Calculated properties

gaseous Se(tBu)2⁻, doublet, in loosely held pieces, anion of: bis(tert-butyl)selenium
functional: ωB97X-D3(BJ)
remark: the ion is at best metastable
d_min(Se–C): 1.978 Å